CsMnSe2 (C2/c) was studied in r²SCAN+rVV10, where its conduction-band density-of-states effective mass equals 4.6 m_0, its NC (300 K) equals 2.4e+20 cm⁻³, its CB1–CB2 separation within the CBM spin channel equals 0.02 eV, its effective mass of holes equals 1.9 m_0, its hole density-of-states effective mass equals 3.4 m_0 and its Nv at room temperature equals 1.5e+20 cm⁻³.

Within r²SCAN+U, K4U3NpO12 (Im-3m) is found to have a conduction-band density-of-states effective mass of 13 m_0, a NC (300 K) of 1.2e+21 cm⁻³, a CB1–CB2 separation within the CBM spin channel of 0.16 eV, a hole density-of-states effective mass of 18 m_0, a Nv at room temperature of 2e+21 cm⁻³ and an energy separation to the next valence band of the same spin of 0.44 eV.

(NH4)2PO3F·H2O (P2_1/c) was studied in r²SCAN+rVV10, where its conduction-band density-of-states effective mass equals 0.54 m_0, its NC (300 K) equals 1e+19 cm⁻³, its energy separation between the two lowest conduction bands equals 0.80 eV, its hole density-of-states effective mass equals 24 m_0, its Nv at room temperature equals 3e+21 cm⁻³ and its splitting of the top two valence bands equals 0.00 eV.

Within r²SCAN+rVV10, RbCaLaCl6 (P-31c) is found to have a conduction-band density-of-states effective mass of 44 m_0, a NC (300 K) of 7.3e+21 cm⁻³, an energy separation between the two lowest conduction bands of 0.00 eV, an effective mass of holes of 8.8 m_0, a hole density-of-states effective mass of 17 m_0 and a Nv at room temperature of 1.8e+21 cm⁻³.

AgGaI3Br (P1) was studied in r²SCAN+rVV10, where its conduction-band density-of-states effective mass equals 1.3 m_0, its NC (300 K) equals 3.6e+19 cm⁻³, its energy separation between the two lowest conduction bands equals 1.33 eV, its effective mass of holes equals 1.6 m_0, its hole density-of-states effective mass equals 2.4 m_0 and its Nv at room temperature equals 9.1e+19 cm⁻³.

La5Si3N9 (Cmce) was studied in r2SCAN meta-GGA, where its conduction-band density-of-states effective mass equals 2.2 m_0, its NC (300 K) equals 8.1e+19 cm⁻³, its energy separation between the two lowest conduction bands equals 0.00 eV, its effective mass of holes equals 1.5 m_0, its hole density-of-states effective mass equals 2.1 m_0 and its Nv at room temperature equals 7.5e+19 cm⁻³.

AgCuFeF6 (C2/c) was studied in r²SCAN+U, where its conduction-band density-of-states effective mass equals 25 m_0, its NC (300 K) equals 3.1e+21 cm⁻³, its CB1–CB2 separation within the CBM spin channel equals 0.00 eV, its effective mass of holes equals 14 m_0, its hole density-of-states effective mass equals 14 m_0 and its Nv at room temperature equals 1.3e+21 cm⁻³.

strontium yttrium tantalate (C2/m) was studied in r2SCAN meta-GGA, where its conduction-band density-of-states effective mass equals 1.1 m_0, its NC (300 K) equals 2.7e+19 cm⁻³, its energy separation between the two lowest conduction bands equals 0.20 eV, its effective mass of holes equals 3.2 m_0, its hole density-of-states effective mass equals 8.6 m_0 and its Nv at room temperature equals 6.3e+20 cm⁻³.

Within r²SCAN+rVV10, Rb3PbCl5 (Pnma) is found to have a conduction-band density-of-states effective mass of 5.9 m_0, a NC (300 K) of 3.6e+20 cm⁻³, an energy separation between the two lowest conduction bands of 0.00 eV, an effective mass of holes of 6.4 m_0, a hole density-of-states effective mass of 7.8 m_0 and a Nv at room temperature of 5.5e+20 cm⁻³.

Within r²SCAN+U+rVV10, Na2LiMnBr6 (P1) is found to have a conduction-band density-of-states effective mass of 6.2 m_0, a NC (300 K) of 3.9e+20 cm⁻³, a CB1–CB2 separation within the CBM spin channel of 4.93 eV, an energy of the opposite-spin conduction band minimum above the CBM of 2.96 eV, an effective mass of holes of 2.5 m_0 and a hole density-of-states effective mass of 2.0 m_0.

Ag2MgCoF6 (P2_1/c) was studied in r²SCAN+U, where its conduction-band density-of-states effective mass equals 0.48 m_0, its NC (300 K) equals 8.4e+18 cm⁻³, its CB1–CB2 separation within the CBM spin channel equals 1.57 eV, its effective mass of holes equals 37 m_0, its hole density-of-states effective mass equals 22 m_0 and its Nv at room temperature equals 2.5e+21 cm⁻³.

Within r²SCAN+rVV10, C28H28CoN2O12 (P-1) is found to have a conduction-band density-of-states effective mass of 6.8 m_0, a NC (300 K) of 4.5e+20 cm⁻³, a CB1–CB2 separation within the CBM spin channel of 0.06 eV, an energy of the opposite-spin conduction band minimum above the CBM of 0.00 eV, a hole density-of-states effective mass of 13 m_0 and a Nv at room temperature of 1.1e+21 cm⁻³.

Within r²SCAN+rVV10, Rb2Na2SeS (P4mm) is found to have a conduction-band density-of-states effective mass of 0.28 m_0, a NC (300 K) of 3.7e+18 cm⁻³, an energy separation between the two lowest conduction bands of 1.11 eV, an effective mass of holes of 2.1 m_0, a hole density-of-states effective mass of 4.0 m_0 and a Nv at room temperature of 2e+20 cm⁻³.

Within r2SCAN meta-GGA, Gd3AcV4O16 (C222) is found to have a conduction-band density-of-states effective mass of 0.92 m_0, a NC (300 K) of 2.2e+19 cm⁻³, a CB1–CB2 separation within the CBM spin channel of 0.31 eV, an energy of the opposite-spin conduction band minimum above the CBM of 0.04 eV, an effective mass of holes of 3.9 m_0 and a hole density-of-states effective mass of 11 m_0.

KOsH2Cl8 (P-1) was studied in r²SCAN+rVV10, where its conduction-band density-of-states effective mass equals 18 m_0, its NC (300 K) equals 1.9e+21 cm⁻³, its CB1–CB2 separation within the CBM spin channel equals 0.00 eV, its effective mass of holes equals 6.4 m_0, its hole density-of-states effective mass equals 6.9 m_0 and its Nv at room temperature equals 4.6e+20 cm⁻³.

Mg30NiCrO32 (P4/mmm) was studied in r²SCAN+U, where its conduction-band density-of-states effective mass equals 13 m_0, its NC (300 K) equals 1.2e+21 cm⁻³, its CB1–CB2 separation within the CBM spin channel equals 0.01 eV, its energy of the opposite-spin conduction band minimum above the CBM equals 0.70 eV, its effective mass of holes equals 34 m_0 and its hole density-of-states effective mass equals 7.8 m_0.

CaAl2Te4 (I422) was studied in r²SCAN+rVV10, where its conduction-band density-of-states effective mass equals 0.30 m_0, its NC (300 K) equals 4.1e+18 cm⁻³, its energy separation between the two lowest conduction bands equals 1.23 eV, its effective mass of holes equals 0.55 m_0, its hole density-of-states effective mass equals 1.7 m_0 and its Nv at room temperature equals 5.5e+19 cm⁻³.

Cs2CaPaS4 (P2/m) was studied in r²SCAN+rVV10, where its conduction-band density-of-states effective mass equals 0.79 m_0, its NC (300 K) equals 1.8e+19 cm⁻³, its CB1–CB2 separation within the CBM spin channel equals 0.38 eV, its hole density-of-states effective mass equals 24 m_0, its Nv at room temperature equals 3e+21 cm⁻³ and its energy separation to the next valence band of the same spin equals 1.93 eV.

HgFeO3 (P21/m) was studied in r²SCAN+U+rVV10, where its conduction-band density-of-states effective mass equals 1.4 m_0, its NC (300 K) equals 4.2e+19 cm⁻³, its CB1–CB2 separation within the CBM spin channel equals 1.94 eV, its effective mass of holes equals 1.2 m_0, its hole density-of-states effective mass equals 4.8 m_0 and its Nv at room temperature equals 2.6e+20 cm⁻³.

Ra4NpN5 (I4) was studied in r2SCAN meta-GGA, where its conduction-band density-of-states effective mass equals 5.1 m_0, its NC (300 K) equals 2.9e+20 cm⁻³, its energy separation between the two lowest conduction bands equals 0.46 eV, its effective mass of holes equals 1.0 m_0, its hole density-of-states effective mass equals 3.5 m_0 and its Nv at room temperature equals 1.6e+20 cm⁻³.

CaCo2O4 (I4_1/a) was studied in r²SCAN+U, where its conduction-band density-of-states effective mass equals 4.6 m_0, its NC (300 K) equals 2.5e+20 cm⁻³, its CB1–CB2 separation within the CBM spin channel equals 0.24 eV, its effective mass of holes equals 5.4 m_0, its hole density-of-states effective mass equals 12 m_0 and its Nv at room temperature equals 1e+21 cm⁻³.

Within r²SCAN+rVV10, Ba2NpCl8 (C2/m) is found to have a conduction-band density-of-states effective mass of 7.6 m_0, a NC (300 K) of 5.3e+20 cm⁻³, a CB1–CB2 separation within the CBM spin channel of 0.02 eV, an energy of the opposite-spin conduction band minimum above the CBM of 1.03 eV, an effective mass of holes of 25 m_0 and a hole density-of-states effective mass of 12 m_0.

Within r2SCAN meta-GGA, Ca7TiN6 (Ibam) is found to have a conduction-band density-of-states effective mass of 0.54 m_0, a NC (300 K) of 1e+19 cm⁻³, an energy separation between the two lowest conduction bands of 0.77 eV, an effective mass of holes of 2.1 m_0, a hole density-of-states effective mass of 2.2 m_0 and a Nv at room temperature of 8.1e+19 cm⁻³.

CaScF5 (C2/c) was studied in r2SCAN meta-GGA, where its conduction-band density-of-states effective mass equals 24 m_0, its NC (300 K) equals 3e+21 cm⁻³, its energy separation between the two lowest conduction bands equals 0.00 eV, its effective mass of holes equals 7.6 m_0, its hole density-of-states effective mass equals 7.2 m_0 and its Nv at room temperature equals 4.8e+20 cm⁻³.